Calculated properties

- am-InGaZnO₄, O atom (bonded to 1 In, 1 Ga and 2 Zn at 1.90 to 2.17 Å) (the lower in coupling of 2 such), defect-free, melt-quenched sample 5: LAK on r²SCAN geometries (remark: such values missed their lab check; a learned potential made the glass) C_Q(¹⁷O) -2.71 MHz